First-principles data

We ran vdW-DF2 on MeOH adsorbed on bare WC(0001), ending in W (coverage 1.14 per nm², intact) and found that its d_min(O_ads-W_surf) is 2.36 Å.